First-principles data

At the rev-vdW-DF2 level, the reaction H2* + Cl* → HCl* + H* on Al-terminated Al3Ti(110) precovered with 11.4 Cl per nm² (1.4 nm² cell) (remark: the layer has a lower arrangement that the search missed; the barrier may be far too high, as the path may not begin at the reactant's lowest pose; the surface itself rearranges; the layer rearranges into a higher form than its reference, and a lower one may exist; may include a further rebuilding of the surface; a lower path, on which other bonds change too, may exist; a lower path may have been missed) shows a H–H separation in the transition state of the bond undergoing scission of 1.16 angstrom, a r(H···Cl) of the newly forming bond in the transition structure of 1.43 angstrom, a magnitude of the imaginary vibrational wavenumber at the saddle point, slab kept rigid of 142 cm⁻¹, a net Bader charge of the adsorbate at the transition state of -0.78 e and a ZPVE correction to the forward barrier height of 0.03 eV. According to rev-vdW-DF2, the reaction H2* → 2 H* on Si-terminated PtSi(011) (axes b < a < c) precovered with 12.7 Pt per nm² (1.58 nm² cell) (remark: the layer has a lower arrangement that the search missed; the surface itself rearranges; counts from the reactant's rearranged layer; the layer is metastable) has a H–H separation in the transition state of the bond undergoing scission of 1.12 angstrom, a magnitude of the imaginary vibrational wavenumber at the saddle point, slab kept rigid of 665 cm⁻¹, a net Bader charge of the adsorbate at the transition state of 0.08 e and a ZPVE correction to the forward barrier height of -0.05 eV.